DFT results

DFT-r2SCAN gives Cr3GaN [No. 11] a heat of formation of -0.34 eV/atom.